DFT results

According to HSE12, the ordered Mg0.5Cd0.5S0.5Se0.5 (010) surface (Pm, #6) (18.7-Å-thick slab) has an E_vac − E_VBM of 6.8 eV.